Simulation summary

## Ge2Ta (P6222), (11-20) facet, 6.6 Å film
HSE results
workfunction: 4.17 eV

## AlNi4U (F-43m), substitutional indium on the aluminum site (In_Al), 1 in 4
r²SCAN+SOC results
ΔE_sub: 0.66 eV

## MnNiN2 (I-42d), Fe substituting for Ni, 1 in 8
r²SCAN results
ΔE_sub: -0.35 eV

## Ag2CuIn4 (C2/m), (001) facet, 16.2 Å film
r²SCAN+rVV10+SOC results
workfunction: 4.18 eV

## Al2PtRh (Cmmm), neutral rhodium-on-aluminum antisite defect (Rh_Al), 32-atom cell, from the pure elements
r²SCAN results
energy of formation: 1.49 eV

## Au5InSb2 (P21/m)
r²SCAN results
cell length a: 4.914 Å
length of lattice vector b: 12.30 Å
unit-cell parameter c: 5.922 Å

## Co4Ir3 (R3m)
GGA-PBEsol results
cell length a: 2.623 Å
unit-cell parameter c: 43.23 Å

## double perovskite Ba2O6OsY
HSE results
remark: not the ground state
total magnetic moment per atom: 0.30 Bohr magnetons per atom

## Au3BaIn2Tl (Pm)
TM results
remark: doubtful: it includes the strain energy of another functional's geometry
ΔE_mix vs. Pmmn BaAu3In3 and Pmmn BaAu3Tl3: 2.570 meV atom⁻¹

## GaO4Ta (I41md), neutral oxygen vacancy (V_O) (next to 2 Ga and 1 Ta), 48-atom cell, from the pure elements
DFT-LDA results
remark: doubtful: it includes the strain energy of another functional's geometry
energy of formation: 5.65 eV

## AlGeP (P3m1), substitutional indium on the germanium site (In_Ge) (next to 1 Al and 3 Ge), 1 in 8
r²SCAN results
ΔE_sub: 1.17 eV

## Bi2PdSn3Sr3 (P31m), neutral strontium vacancy (V_Sr), 27-atom cell
DFT-LDA results
density of states within about 0.4 eV of the Fermi energy: 0.454 states/eV per atom

## AlMoO6Sr2 (Fm-3m)
r²SCAN results
density of states within about 0.4 eV of the Fermi energy: 0.282 states/eV per atom
degree of spin polarisation around EF: 95.58 %
largest atomic spin magnetic moment: 0.652 Bohr magnetons

## HfO7V2 (Pa-3), substitutional antimony on the hafnium site (Sb_Hf), 1 in 4
r²SCAN results
ΔE_sub: 7.97 eV

## Al12IrRh3 (Imm2)
GGA-PBEsol results
density of states within about 0.4 eV of the Fermi energy: 0.225 states/eV per atom
ΔE_mix vs. P63/mmc IrAl3 and P63/mmc RhAl3: 1.778 meV atom⁻¹

## NiSi2Ti (P4/nmm), (101) facet, 9.8 Å film
r²SCAN+rVV10 results
specific surface energy: 2.32 J m-2

## AgPdSn2 (P-3m1), (10-10) facet, 10.8 Å film
HSE03 results
density of states within about 0.2 eV of the Fermi energy: 0.491 states/eV per atom

## GdFeO3-type BiMnO3
r²SCAN results
cell length a: 5.631 Å
length of lattice vector b: 7.778 Å
unit-cell parameter c: 5.422 Å
crystallographic density Dx: 8.725 g/cm³
average nearest-neighbor distance ⟨dNN⟩: 2.065 Å
shortest interatomic distance: 2.001 Å
experimental value: BiMnO3 (perovskite): density = 8.43 g/cm³ (from unit-cell volume)

## Al2As3Ga (P63mc)
EV93 results
theoretical Eg^dir: 1.507 eV

## Pt6TiV (P4/mmm), substitutional copper on the platinum site (Cu_Pt) (next to 8 Pt and 4 V), 1 in 24
r²SCAN+rVV10 results
density of states within about 0.4 eV of the Fermi energy: 0.614 states/eV per atom
degree of spin polarisation around EF: 49.75 %
net spin magnetization integrated over the cell: 6.527 Bohr magnetons
largest atomic spin magnetic moment: 1.811 Bohr magnetons

## HfN4Sc5 (C2/m), (100) facet, 6.7 Å film
r²SCAN results
specific surface energy: 1.24 J m-2

## Se4Sr5Te (I4/m), (001) facet, 6.3 Å film
r²SCAN results
specific surface energy: 0.37 J m-2

## YNi4Ga2Al (R-3m), (11-20) surface, 8.0 Å film
r²SCAN results
specific surface energy: 1.67 J m-2

## Sn3Si8C3 (Cm), Ga substituting for Sn (site 2 of 3), 1 in 9
HSE results
remark: doubtful: the cells may differ in a second way, such as a distortion that only some of them made, so their differences needn't come from the stated change
density of states within about 0.4 eV of the Fermi energy: 0.134 states/eV per atom

## Cu (C2/m), substitutional palladium impurity (Pd_Cu) (site 1 of 2), 1 in 27
HSE results
remark: doubtful: it includes the strain energy of another functional's geometry
ΔE_sub: -0.70 eV

## Cs3H6Ir (Fm-3m), (110) facet, 9.5 Å film
HISS+SOC results
theoretical Eg^dir: 2.521 eV

## Bi4S5Se (C2/m), (010) surface, 4.0 Å film
HSE results
electron affinity (EA): 3.96 eV

## Ni5SSeSi (Cmcm)
SevenNet-0 (machine-learned potential) results
remark: doubtful: it includes the strain energy of another functional's geometry
ΔE_mix vs. I4/mmm Ni5SiSe2 and I4/mmm Ni5SiS2: 6.345 meV atom⁻¹

## BaPd6Si4 (P-6m2), neutral palladium vacancy (V_Pd) (11-fold site), 33-atom cell, from the pure elements
MS1 results
remark: doubtful: it includes the strain energy of another functional's geometry
energy of formation: 2.23 eV

## Al2AsIn2Sb3 (P1), (010) facet, 6.6 Å film
GGA-PBEsol results
specific surface energy: 0.55 J m-2

## As3Cl3SSe2 (R3)
r²SCAN+D3(BJ) results
ΔHf: -0.43 eV/atom

## AlGa2Zr (I-4m2), (100) facet, 7.7 Å film
r²SCAN+SOC results
workfunction: 4.34 eV